Simulation summary

Within r2SCAN meta-GGA, MgWIr2 [Fm-3m] is found to have a net magnetization of 0.4 μB per atom.